DFT results

r2SCAN+rVV10 gives an unsupported 6-cation-layer ZrO₂ (001) slab cleaved from the antipolar Pbca phase (2 O removed from each face of the 53 Å² slab cell with 2 F added for each one, indexed using cell edges of 10.1, 5.3 and 5.1 Å) (remark: not checked against measurements) an effective coordination number in cation layer 1 (counted from the surface, mean of both faces) of 5.5, an effective coordination number in cation layer 2 (counted from the surface, mean of both faces) of 6.8 and an effective coordination number in cation layer 3 (counted from the surface, mean of both faces) of 6.8.